{"compound": "BiNaS2", "space_group": "R-3m", "method": "PBE", "cell volume per atom [Å³/atom]": 24.7}
{"compound": "NiCu3As2", "space_group": "P-4m2", "method": "MACE-MPA-0 (machine-learned potential)", "cell volume per atom [Å³/atom]": 14.1}